Simulation summary

| Crystal | Space group | System | Method | Result |
|---|---|---|---|---|
| O3Se5Zr5 | Cm | - | MVS | calculated E_gap 0.00 eV |
| Hf5NbAl2C4 | P3m1 | neutral C interstitial, 36-atom cell, from the pure elements | PET-OMat-S (machine-learned potential) | defect formation enthalpy ΔHf 0.44 eV |
| D019 AlNi3 | - | V_Ni^× defect, Ni-rich limit, 24-atom supercell | r2SCAN | defect formation enthalpy ΔHf 1.58 eV |
| Al2Co6Mg3Si | Immm | - | SevenNet-l3i5 (machine-learned potential) | volume per atom 12.1 Å^3/atom |